Calculated properties

With r²SCAN+rVV10, we obtain for rhombohedral MgSnO<sub>3</sub> (magnesium metastannate) (R3c, No. 161) a cell volume per atom of 11.0 Å³/atom.